First-principles data

[r2SCAN meta-GGA] YNi2In (space group Fm-3m): heat of formation = -0.36 eV atom⁻¹
[HSE06 hybrid DFT] CsScI3 (space group P6_3/mmc): heat of formation = -1.48 eV atom⁻¹
[r2SCAN meta-GGA] GdBiSc2O6 (space group Pmn21): ρ = 7.16 g/cm³, formation energy with respect to competing phases = 28 meV/atom, cohesive energy per atom = 6.31 eV atom⁻¹
[r2SCAN+rVV10] Na2SnSe2 (space group P-3m1): heat of formation = -0.86 eV atom⁻¹
[r2SCAN meta-GGA] SrPd2ZnGa (space group I4mm): volume = 19.9 Å3/atom
[r2SCAN meta-GGA] RbInS2 (space group I-42d): net spin moment = 0.00 μB/atom
[r2SCAN meta-GGA] Li2LuTl (space group Fm-3m): heat of formation = -0.23 eV atom⁻¹
[r2SCAN meta-GGA] K2NiC2 (space group P-3m1): heat of formation = 0.06 eV atom⁻¹